First-principles data

ordered InP0.25As0.75 (space group R3m) / PET-OMAD-S (machine-learned potential) / compression modulus: 55 GPa
RuNiGeSi (space group Pm) / r2SCAN (remark: doubtful) / average DOS within approximately ±0.2 eV of the Fermi level: 0.206 states/eV per atom
ordered Ge0.75Si0.25 (space group P3m1), [1-100], [0001] shear strain component = +3.6% / PBEsol / average nearest-neighbor distance: 2.418 Å / minimum first-shell distance around Ge: 2.409 Å / maximum distance from Ge to its first-shell neighbors: 2.471 Å
HfSnS4 (space group P2/m), under biaxial strain of +3% in the (100) plane / SevenNet-l3i5+D3(BJ) (machine-learned potential) / average volume per atom: 22.8 Å3/atom